PET-MAD-S 1.6+D3(BJ) (machine-learned potential) run on Sr2TeH2 (space group I4/mmm) finished: stiffness matrix element C44 = 24.56 GPa, VRH Poisson's ratio = 0.206, aggregate compressional wave velocity VP = 4.060 km s⁻¹, vt (polycrystal) = 2.470 km s⁻¹, elastic-constant Debye temperature TD = 289.9 K